Simulation summary

| Formula | Symmetry | System | Theory | Remark | Result |
|---|---|---|---|---|---|
| MoO(OH)Cl$_{2}$ on Si-terminated h-MoSi$_{2}$(10$\bar{1}$1) | - | - | optB88-vdW//rev-vdW-DF2 | the same calculation in rev-vdW-DF2 missed its lab check; some starts fell apart, so it may be short-lived | formation energy relative to Mo(s), HCl(g), H$_{2}$O(g) and H$_{2}$(g) -3.87 eV |
| Cl on O's site in amorphous Ga2O3 | - | at an O site originally bonded to Ga at 1.79 Å, Ga at 1.86 Å, Ga at 1.98 Å, Fermi level at the conduction band minimum, against ½Cl2 and ½O2 | r2SCAN | a learned potential made the glass; not checked against measurements; one site in one model; the ion has left its site, so it's more like an interstitial near a neutral vacancy; includes a lasting rearrangement of the glass | charged-state formation energy (q = -1) 3.15 eV |
| a-Ga-Zn-O (Ga:Zn = 1:1) containing an O_i defect | - | at a site where it rests at charge 0 as a peroxide ion, with O bonded to Zn at 1.99 Å, Ga at 2.01 Å, and O bonded to Ga at 1.89 Å, Fermi level at the conduction band minimum, against ½O2 | DD-PBE0 | a learned potential made the glass; not checked against measurements, and a related check on crystals missed; a single hole may be bound too weakly; one site in one model; includes a lasting rearrangement of the glass | charged-state formation energy (q = -1) -0.57 eV |
| a-InGaZnO (In:Ga:Zn = 3:2:1) with one O atom replaced by F | - | at an O site originally bonded to Ga at 1.88 Å, Zn at 2.15 Å, In at 2.17 Å, Ga at 2.25 Å, Fermi level at the conduction band minimum, against ½F2 and ½O2 | HSE06 | a learned potential made the glass; not checked against measurements; one site in one model | charged-state formation energy (q = +1) -0.96 eV; charged-state formation energy (q = -1) -0.14 eV |
| Al(CH$_{3}$)$_{3}$Br adsorbed on the Al-terminated Al$_{3}$Ta(110) surface | - | - | RPBE//rev-vdW-DF2 | the same calculation in rev-vdW-DF2 missed its lab check | formation energy relative to Al(s), HBr(g), CH$_{4}$(g) and H$_{2}$(g) 0.61 eV |
| SiH$_{2}$OC(CH$_{3}$)(CHC(CH$_{3}$)(O)) on the Si-terminated IrSi(011) surface (b < a < c) | - | - | rev-vdW-DF2 | this method missed its lab check; some starts fell apart, so it may be short-lived | formation energy referenced to gas-phase CH$_{4}$, H$_{2}$O, SiH$_{4}$ and H$_{2}$ 1.58 eV |
| fluorine substituting for oxygen in amorphous InGaZnO$_{4}$ | - | at an O site originally bonded to Ga at 1.89 Å, Zn at 2.07 Å, In at 2.13 Å, Zn at 2.15 Å, Fermi level at the conduction band minimum, against ½F2 and ½O2 | HSE06 | a learned potential made the glass; not checked against measurements; one site in one model | charged-state formation energy (q = +1) -0.98 eV |
| a-InGaZnO (In:Ga:Zn = 2:1:3) with one O atom replaced by F | - | at an O site originally bonded to In at 2.10 Å, In at 2.10 Å, Zn at 2.17 Å, In at 2.26 Å, Fermi level at the conduction band minimum, against ½F2 and ½O2 | HSE06 | a learned potential made the glass; not checked against measurements; one site in one model | charged-state formation energy (q = +1) -1.40 eV |
| atomic Al adsorbed on Al/Ir-terminated IrAl(110) | - | - | RPBE//rev-vdW-DF2 | the same calculation in rev-vdW-DF2 missed its lab check | E$_{f}$ vs. bulk Al -0.67 eV |
| Mo(CO)(NO)* on Mo(110) | - | - | r2SCAN+rVV10//rev-vdW-DF2 | the same calculation in rev-vdW-DF2 missed its lab check | ΔE$_{f}$ (vs. Mo(s), CH$_{4}$(g), H$_{2}$O(g), NH$_{3}$(g), H$_{2}$(g)) 1.91 eV |
| BH$_{2}$ coadsorbed with acac on Rh(111) (acac preadsorbed at 1.3 nm⁻²) | - | 1.57 nm² cell, acac: acetylacetonate | r2SCAN+rVV10//rev-vdW-DF2 | the same calculation in rev-vdW-DF2 missed its lab check on clean surfaces; a bond is so stretched that an adsorbate may be little more than its pieces; the slab's lower magnetic state isn't used | formation energy referenced to gas-phase BH$_{3}$ and H$_{2}$ -2.53 eV |
| PH* on Ir(111) | - | - | optB88-vdW//rev-vdW-DF2 | the same calculation in rev-vdW-DF2 missed its lab check | formation energy referenced to gas-phase PH$_{3}$ and H$_{2}$ -2.16 eV |
| self-trapped holes (a peroxide at charge +2) in amorphous In-Ga-Zn oxide (In:Ga:Zn = 3:1:1) | - | on atoms within a few Å of an O site at the top of the valence band, originally bonded to Zn at 1.96 Å, In at 1.99 Å, In at 2.23 Å, Fermi level at the conduction band minimum, against the perfect film | r2SCAN | a learned potential made the glass; not checked against measurements, and a related check on crystals missed; one site in one model; the holes would rather be in the valence band | charged-state formation energy (q = +2) 2.33 eV |
| PH2 adsorbed on Co/Si-terminated CoSi(100) | - | - | optB88-vdW//rev-vdW-DF2 | the same calculation in rev-vdW-DF2 missed its lab check | formation energy referenced to gas-phase PH$_{3}$ and H$_{2}$ -1.20 eV |
| interstitial F in amorphous In-Ga-Zn oxide (In:Ga:Zn = 1:1:4) | - | at a site where it rests at charge -1 as a fluoride ion, with F bonded to Zn at 2.24 Å, In at 2.28 Å, In at 2.32 Å, In at 2.59 Å, Fermi level at the conduction band minimum, against ½F2 | DD-PBE0 | a learned potential made the glass; not checked against measurements; one site in one model | charged-state formation energy (q = -1) -3.46 eV |
| RuO adsorbed on Ru/Si-terminated CsCl-type RuSi(110) | - | - | rev-vdW-DF2 | this method missed its lab check | energy of formation from Ru(s), H$_{2}$O(g) and H$_{2}$(g) 1.87 eV |
| Ni(CH3C(CH2)CH3)Cl adsorbed on Al/Ni-terminated NiAl(110) | - | - | rev-vdW-DF2 | this method missed its lab check | formation energy relative to Ni(s), CH$_{4}$(g), HCl(g) and H$_{2}$(g) 1.57 eV |
| Co(CH3CH(CH2)CH3)(tmeda)Cl adsorbed on Al/Co-terminated CoAl(110) | - | tmeda: tetramethylethylenediamine | optB88-vdW//rev-vdW-DF2 | the same calculation in rev-vdW-DF2 missed its lab check; a bond is so stretched that an adsorbate may be little more than its pieces | ΔE$_{f}$ (vs. Co(s), CH$_{4}$(g), NH$_{3}$(g), HCl(g), H$_{2}$(g)) 6.05 eV |
| atomic C adsorbate/TiN(100) (mixed N/Ti termination) | - | - | rev-vdW-DF2 | this method missed its lab check | formation energy referenced to gas-phase CH$_{4}$ and H$_{2}$ 3.19 eV |
| a-In-Zn-O (In:Zn = 2:1) containing an Cl_i defect | - | at a site where it rests at charge -1 as a chloride ion, with Cl bonded to Zn at 2.61 Å, In at 2.69 Å, In at 2.91 Å, Fermi level at the conduction band minimum, against ½Cl2 | HSE06 (relaxed in HSE06) | a learned potential made the glass; not checked against measurements; one site in one model | charged-state formation energy (q = -1) -0.60 eV |
| CH2CH adsorbed on W(110) | - | - | rev-vdW-DF2 | this method missed its lab check | formation energy referenced to gas-phase CH$_{4}$ and H$_{2}$ 0.56 eV |
| SiN(CH$_{3}$)$_{2}$ adsorbed on the Si-terminated NbSi$_{2}$(10$\bar{1}$2) surface | - | - | r2SCAN+rVV10//rev-vdW-DF2 | the same calculation in rev-vdW-DF2 missed its lab check | formation energy referenced to gas-phase CH$_{4}$, NH$_{3}$, SiH$_{4}$ and H$_{2}$ 0.64 eV |
| self-trapped holes (peroxide, charge state +2) in amorphous In-Zn-O (In:Zn = 1:5) | - | on atoms within a few Å of an O site at the top of the valence band, originally bonded to Zn at 1.88 Å, Zn at 2.01 Å, Zn at 2.06 Å, Zn at 2.09 Å, Fermi level at the conduction band minimum, against the perfect film | HSE06 | a learned potential made the glass; not checked against measurements, and a related check on crystals missed; one site in one model | charged-state formation energy (q = +2) 2.29 eV |
| PO adsorbed on Si-terminated C54-TiSi2(111) | - | - | r2SCAN+rVV10//rev-vdW-DF2 | the same calculation in rev-vdW-DF2 missed its lab check | formation energy referenced to gas-phase H$_{2}$O, PH$_{3}$ and H$_{2}$ -0.84 eV |
| a-In$_{2}$O$_{3}$:O_i | - | at a site where it rests at charge 0 as a peroxide ion, with O bonded to In at 2.18 Å, In at 2.49 Å, In at 2.54 Å, and O bonded to In at 2.11 Å, In at 2.36 Å, In at 2.45 Å, Fermi level at the conduction band minimum, against ½O2 | HISS | a learned potential made the glass; not checked against measurements, and a related check on crystals missed; one site in one model | charged-state formation energy (q = 0) 1.02 eV; charged-state formation energy (q = -2) -1.89 eV |
| PO* on the Si-terminated RhSi(011) surface (MnP structure type, axes b < a < c) | - | - | rev-vdW-DF2 | this method missed its lab check | formation energy referenced to gas-phase H$_{2}$O, PH$_{3}$ and H$_{2}$ -1.52 eV |
| CNb | Fm$\bar{3}$m | neutral Nb vacancy | optB86b-vdW on r2SCAN geometries | not checked against measurements | defect formation energy with the Nb chemical potential set to bulk Nb 4.68 eV |
| ScI_ad on the Al$_{3}$Sc(111) facet terminated by both Al and Sc in the presence of 13.8 preadsorbed aluminum atoms per nm² | - | 1.16 nm² cell | optB88-vdW//rev-vdW-DF2 | the same calculation in rev-vdW-DF2 missed its lab check on clean surfaces | energy of formation from Sc(s), HI(g) and H$_{2}$(g) -2.03 eV; E$_{ads}$ − E$_{ads}$(clean surface), positive if weaker 0.37 eV |
| an O vacancy near the interface of SiO2 on 4H-SiC(11-20) | - | 1.7 Å into the amorphous SiO2 from interface 2, at a site bonded to 2 Si, Fermi level at the VBM of 4H-SiC, against O2 molecules | HISS | one site in one model; the defect moves or rebonds away from this site; not checked against measurements | ΔH$_{f}$ (q = +2) 3.14 eV; ΔH$_{f}$ (q = +1) 4.52 eV |
| a-InGaZnO (In:Ga:Zn = 1:3:6) with one O atom replaced by F | - | at an O site originally bonded to Ga at 1.82 Å, Ga at 1.90 Å, Zn at 2.02 Å, Fermi level at the conduction band minimum, against ½F2 and ½O2 | HISS | a learned potential made the glass; not checked against measurements; one site in one model; a lower form of another sort isn't counted | charged-state formation energy (q = -1) -0.04 eV |
| Cl_O in amorphous In-Zn oxide (In:Zn = 1:2) | - | at an O site originally bonded to Zn at 2.02 Å, In at 2.09 Å, In at 2.13 Å, Zn at 2.22 Å, Fermi level at the conduction band minimum, against ½Cl2 and ½O2 | r2SCAN | a learned potential made the glass; not checked against measurements; one site in one model; may include the glass's own relaxation | charged-state formation energy (q = +1) 1.30 eV |
| a-InGaZnO (In:Ga:Zn = 2:1:1) with one O atom replaced by F | - | at an O site originally bonded to Zn at 1.91 Å, Zn at 1.95 Å, In at 2.18 Å, In at 2.28 Å, Fermi level at the conduction band minimum, against ½F2 and ½O2 | HSE06 (relaxed in HSE06) | a learned potential made the glass; not checked against measurements; one site in one model; includes a lasting rearrangement of the glass | charged-state formation energy (q = -1) 1.25 eV |